DFT results

Task: estimate the PBEsol on rescaled r2SCAN geometries result for an extra C atom in amorphous Ru80P20 (in one cell, at the highest saddle of the easiest endless path, with nearby atoms Ru 1.87, Ru 1.88, Ru 2.03, Ru 2.05 Å away, without zero-point energy) (remark: not checked against measurements; for H in metallic glasses such barriers are mostly above the measured ones; a learned potential made the glass).
Answer: activation energy of permeation (per atom, from diamond) 1.93 eV and activation energy of diffusion 1.38 eV